First-principles data

Within r2SCAN, Ba2Sn3Ge2 in C2/m is found to have a plasma frequency of 2.95 eV, a Fermi-surface rms average of vF of 5.96 ×10⁵ m/s, a resistivity–mean free path product (ρλ) of 35.8 ×10⁻¹⁶ Ω m², a lowest Drude plasma frequency of 1.54 eV, a largest intraband plasma frequency of 3.68 eV and a resistivity × MFP along the best axis of 23.5 ×10⁻¹⁶ Ω m².
Y3IrCu2Al3 in P-62m was studied in r2SCAN, where its plasma frequency equals 3.86 eV, its Fermi-surface rms average of vF equals 3.48 ×10⁵ m/s, its resistivity–mean free path product (ρλ) equals 12.9 ×10⁻¹⁶ Ω m², its lowest Drude plasma frequency equals 3.53 eV, its largest intraband plasma frequency equals 4.44 eV and its resistivity × MFP along the best axis equals 10.2 ×10⁻¹⁶ Ω m².
Ag2MgSc in Fm-3m was studied in r2SCAN, where its plasma frequency equals 5.58 eV, its Fermi-surface rms average of vF equals 6.14 ×10⁵ m/s and its resistivity–mean free path product (ρλ) equals 10.2 ×10⁻¹⁶ Ω m².
Ga5Ru6Hf in Cmmm was studied in r2SCAN, where its plasma frequency equals 4.47 eV, its Fermi-surface rms average of vF equals 3.65 ×10⁵ m/s, its resistivity–mean free path product (ρλ) equals 10.5 ×10⁻¹⁶ Ω m², its lowest Drude plasma frequency equals 3.98 eV, its largest intraband plasma frequency equals 4.73 eV and its resistivity × MFP along the best axis equals 9.57 ×10⁻¹⁶ Ω m².
GaCu2LaSi in I4mm was studied in r2SCAN, where its plasma frequency equals 5.48 eV, its Fermi-surface rms average of vF equals 7.44 ×10⁵ m/s, its resistivity–mean free path product (ρλ) equals 12.8 ×10⁻¹⁶ Ω m², its lowest Drude plasma frequency equals 5.14 eV, its largest intraband plasma frequency equals 6.09 eV and its resistivity × MFP along the best axis equals 11.1 ×10⁻¹⁶ Ω m².
GaPdHf4 in I422 was studied in r2SCAN, where its plasma frequency equals 2.97 eV, its Fermi-surface rms average of vF equals 2.83 ×10⁵ m/s, its resistivity–mean free path product (ρλ) equals 17.9 ×10⁻¹⁶ Ω m², its lowest Drude plasma frequency equals 2.08 eV, its largest intraband plasma frequency equals 4.22 eV and its resistivity × MFP along the best axis equals 10.3 ×10⁻¹⁶ Ω m².
Sc2NiAl3 in P63/mmc was studied in r2SCAN, where its plasma frequency equals 2.74 eV, its Fermi-surface rms average of vF equals 2.64 ×10⁵ m/s, its resistivity–mean free path product (ρλ) equals 19.1 ×10⁻¹⁶ Ω m², its lowest Drude plasma frequency equals 2.45 eV, its largest intraband plasma frequency equals 3.25 eV and its resistivity × MFP along the best axis equals 13.3 ×10⁻¹⁶ Ω m².
PdZn2In in Cmcm was studied in r2SCAN, where its plasma frequency equals 6.87 eV, its Fermi-surface rms average of vF equals 10.1 ×10⁵ m/s, its resistivity–mean free path product (ρλ) equals 11.3 ×10⁻¹⁶ Ω m², its lowest Drude plasma frequency equals 5.99 eV, its largest intraband plasma frequency equals 7.75 eV and its resistivity × MFP along the best axis equals 9.90 ×10⁻¹⁶ Ω m².
CuIr2Mg3 in Cmmm was studied in r2SCAN, where its plasma frequency equals 5.24 eV, its Fermi-surface rms average of vF equals 8.29 ×10⁵ m/s, its resistivity–mean free path product (ρλ) equals 15.8 ×10⁻¹⁶ Ω m², its lowest Drude plasma frequency equals 4.19 eV, its largest intraband plasma frequency equals 5.73 eV and its resistivity × MFP along the best axis equals 13.2 ×10⁻¹⁶ Ω m².
PdRh3Ge4 in Pm was studied in r2SCAN, where its plasma frequency equals 3.58 eV, its Fermi-surface rms average of vF equals 5.21 ×10⁵ m/s, its resistivity–mean free path product (ρλ) equals 21.8 ×10⁻¹⁶ Ω m², its lowest Drude plasma frequency equals 1.86 eV, its largest intraband plasma frequency equals 5.26 eV and its resistivity × MFP along the best axis equals 11.1 ×10⁻¹⁶ Ω m².
SnSrSb in P4/nmm was studied in r²SCAN+rVV10, where its plasma frequency equals 3.77 eV, its Fermi-surface rms average of vF equals 7.69 ×10⁵ m/s, its resistivity–mean free path product (ρλ) equals 29.2 ×10⁻¹⁶ Ω m², its lowest Drude plasma frequency equals 2.28 eV, its largest intraband plasma frequency equals 4.32 eV and its resistivity × MFP along the best axis equals 23.9 ×10⁻¹⁶ Ω m².
Within r2SCAN, CoFe5Ti6 in Cmmm is found to have a plasma frequency of 3.47 eV, a Fermi-surface rms average of vF of 4.05 ×10⁵ m/s, a resistivity–mean free path product (ρλ) of 18.1 ×10⁻¹⁶ Ω m², a lowest Drude plasma frequency of 3.32 eV, a largest intraband plasma frequency of 3.66 eV and a resistivity × MFP along the best axis of 16.0 ×10⁻¹⁶ Ω m².
CaCu3Ga2 in P6/mmm was studied in r2SCAN, where its plasma frequency equals 5.68 eV, its Fermi-surface rms average of vF equals 7.46 ×10⁵ m/s, its resistivity–mean free path product (ρλ) equals 12.4 ×10⁻¹⁶ Ω m², its lowest Drude plasma frequency equals 5.01 eV, its largest intraband plasma frequency equals 6.82 eV and its resistivity × MFP along the best axis equals 10.2 ×10⁻¹⁶ Ω m².
Within r2SCAN, Ti2Co2Sn in Cmmm is found to have a plasma frequency of 3.20 eV, a Fermi-surface rms average of vF of 3.12 ×10⁵ m/s, a resistivity–mean free path product (ρλ) of 16.7 ×10⁻¹⁶ Ω m², a lowest Drude plasma frequency of 1.84 eV, a largest intraband plasma frequency of 3.97 eV and a resistivity × MFP along the best axis of 11.5 ×10⁻¹⁶ Ω m².
Nb3PTe3 in P6_3/m was studied in r2SCAN, where its plasma frequency equals 1.84 eV, its Fermi-surface rms average of vF equals 2.68 ×10⁵ m/s, its resistivity–mean free path product (ρλ) equals 43.4 ×10⁻¹⁶ Ω m², its lowest Drude plasma frequency equals 1.43 eV, its largest intraband plasma frequency equals 2.45 eV and its resistivity × MFP along the best axis equals 26.1 ×10⁻¹⁶ Ω m².
Within r²SCAN+rVV10, Bi4Ba10O3 in I4/mmm is found to have a plasma frequency of 2.02 eV, a Fermi-surface rms average of vF of 3.41 ×10⁵ m/s, a resistivity–mean free path product (ρλ) of 43.6 ×10⁻¹⁶ Ω m², a lowest Drude plasma frequency of 0.86 eV, a largest intraband plasma frequency of 2.39 eV and a resistivity × MFP along the best axis of 31.4 ×10⁻¹⁶ Ω m².
Pt3Ca2Si in R-3m was studied in r2SCAN, where its plasma frequency equals 4.92 eV, its Fermi-surface rms average of vF equals 6.17 ×10⁵ m/s, its resistivity–mean free path product (ρλ) equals 13.7 ×10⁻¹⁶ Ω m², its lowest Drude plasma frequency equals 3.99 eV, its largest intraband plasma frequency equals 6.38 eV and its resistivity × MFP along the best axis equals 8.58 ×10⁻¹⁶ Ω m².
Within r2SCAN, Ca3Au2Pb3 in P-62m is found to have a plasma frequency of 4.75 eV, a Fermi-surface rms average of vF of 7.03 ×10⁵ m/s, a resistivity–mean free path product (ρλ) of 18.0 ×10⁻¹⁶ Ω m², a lowest Drude plasma frequency of 3.72 eV, a largest intraband plasma frequency of 6.32 eV and a resistivity × MFP along the best axis of 11.8 ×10⁻¹⁶ Ω m².
Within r2SCAN, ZnIrSc in Cmcm is found to have a plasma frequency of 4.18 eV, a Fermi-surface rms average of vF of 4.57 ×10⁵ m/s, a resistivity–mean free path product (ρλ) of 15.1 ×10⁻¹⁶ Ω m², a lowest Drude plasma frequency of 3.28 eV, a largest intraband plasma frequency of 5.02 eV and a resistivity × MFP along the best axis of 12.2 ×10⁻¹⁶ Ω m².
Cu2TiAl in P63/mmc was studied in r2SCAN, where its plasma frequency equals 3.27 eV, its Fermi-surface rms average of vF equals 3.84 ×10⁵ m/s, its resistivity–mean free path product (ρλ) equals 18.2 ×10⁻¹⁶ Ω m², its lowest Drude plasma frequency equals 3.05 eV, its largest intraband plasma frequency equals 3.66 eV and its resistivity × MFP along the best axis equals 13.9 ×10⁻¹⁶ Ω m².
Within r2SCAN, CaPd2Ga3 in P6/mmm is found to have a plasma frequency of 5.74 eV, a Fermi-surface rms average of vF of 6.92 ×10⁵ m/s, a resistivity–mean free path product (ρλ) of 11.5 ×10⁻¹⁶ Ω m², a lowest Drude plasma frequency of 5.67 eV, a largest intraband plasma frequency of 5.86 eV and a resistivity × MFP along the best axis of 11.2 ×10⁻¹⁶ Ω m².
CaPdAs in P63/mmc was studied in r2SCAN, where its plasma frequency equals 5.01 eV, its Fermi-surface rms average of vF equals 5.08 ×10⁵ m/s, its resistivity–mean free path product (ρλ) equals 13.0 ×10⁻¹⁶ Ω m², its lowest Drude plasma frequency equals 2.23 eV, its largest intraband plasma frequency equals 5.93 eV and its resistivity × MFP along the best axis equals 10.4 ×10⁻¹⁶ Ω m².
PtRhZrMg in F-43m was studied in r2SCAN, where its plasma frequency equals 5.80 eV, its Fermi-surface rms average of vF equals 5.90 ×10⁵ m/s and its resistivity–mean free path product (ρλ) equals 9.11 ×10⁻¹⁶ Ω m².
Ba6P2Br3Cl in C2/m was studied in r²SCAN+rVV10, where its plasma frequency equals 2.85 eV, its Fermi-surface rms average of vF equals 5.55 ×10⁵ m/s, its resistivity–mean free path product (ρλ) equals 34.9 ×10⁻¹⁶ Ω m², its lowest Drude plasma frequency equals 2.75 eV, its largest intraband plasma frequency equals 2.96 eV and its resistivity × MFP along the best axis equals 32.5 ×10⁻¹⁶ Ω m².
MgAl8 in I4/mmm was studied in r2SCAN, where its plasma frequency equals 10.20 eV, its Fermi-surface rms average of vF equals 13.5 ×10⁵ m/s, its resistivity–mean free path product (ρλ) equals 6.77 ×10⁻¹⁶ Ω m², its lowest Drude plasma frequency equals 10.13 eV, its largest intraband plasma frequency equals 10.34 eV and its resistivity × MFP along the best axis equals 6.46 ×10⁻¹⁶ Ω m².
Measurements on Ni2Si (Pnma) find a plasma energy of 2.4 eV (optical). Ni2Si in P-62m was studied in r2SCAN, where its plasma frequency equals 4.02 eV, its Fermi-surface rms average of vF equals 4.69 ×10⁵ m/s, its resistivity–mean free path product (ρλ) equals 14.8 ×10⁻¹⁶ Ω m², its lowest Drude plasma frequency equals 3.57 eV, its largest intraband plasma frequency equals 4.80 eV and its resistivity × MFP along the best axis equals 9.53 ×10⁻¹⁶ Ω m².
Ac3As2Se in Immm was studied in r²SCAN+rVV10, where its plasma frequency equals 3.67 eV, its Fermi-surface rms average of vF equals 7.64 ×10⁵ m/s, its resistivity–mean free path product (ρλ) equals 28.3 ×10⁻¹⁶ Ω m², its lowest Drude plasma frequency equals 3.43 eV, its largest intraband plasma frequency equals 3.81 eV and its resistivity × MFP along the best axis equals 26.9 ×10⁻¹⁶ Ω m².
Within r2SCAN, FePd9Al2 in P4/mmm is found to have a plasma frequency of 3.27 eV, a Fermi-surface rms average of vF of 2.96 ×10⁵ m/s, a resistivity–mean free path product (ρλ) of 15.8 ×10⁻¹⁶ Ω m², a lowest Drude plasma frequency of 2.14 eV, a largest intraband plasma frequency of 3.71 eV and a resistivity × MFP along the best axis of 12.6 ×10⁻¹⁶ Ω m².
Within r²SCAN+U, Ga2Mn4Ca5SrO16 in Pm is found to have a plasma frequency of 2.22 eV, a Fermi-surface rms average of vF of 4.81 ×10⁵ m/s, a resistivity–mean free path product (ρλ) of 50.8 ×10⁻¹⁶ Ω m², a lowest Drude plasma frequency of 1.18 eV, a largest intraband plasma frequency of 2.60 eV and a resistivity × MFP along the best axis of 38.3 ×10⁻¹⁶ Ω m².
Within r2SCAN, PtMo in Pmma is found to have a plasma frequency of 5.07 eV, a Fermi-surface rms average of vF of 4.60 ×10⁵ m/s, a resistivity–mean free path product (ρλ) of 10.0 ×10⁻¹⁶ Ω m², a lowest Drude plasma frequency of 3.53 eV, a largest intraband plasma frequency of 6.21 eV and a resistivity × MFP along the best axis of 7.41 ×10⁻¹⁶ Ω m².
Zn4Rh3Ni in P4/mmm was studied in r2SCAN, where its plasma frequency equals 5.69 eV, its Fermi-surface rms average of vF equals 6.16 ×10⁵ m/s, its resistivity–mean free path product (ρλ) equals 9.90 ×10⁻¹⁶ Ω m², its lowest Drude plasma frequency equals 4.60 eV, its largest intraband plasma frequency equals 6.17 eV and its resistivity × MFP along the best axis equals 8.29 ×10⁻¹⁶ Ω m².
Mo6LaTe8 in R-3 was studied in r²SCAN+rVV10, where its plasma frequency equals 1.19 eV, its Fermi-surface rms average of vF equals 1.31 ×10⁵ m/s, its resistivity–mean free path product (ρλ) equals 51.5 ×10⁻¹⁶ Ω m², its lowest Drude plasma frequency equals 1.16 eV, its largest intraband plasma frequency equals 1.26 eV and its resistivity × MFP along the best axis equals 46.8 ×10⁻¹⁶ Ω m².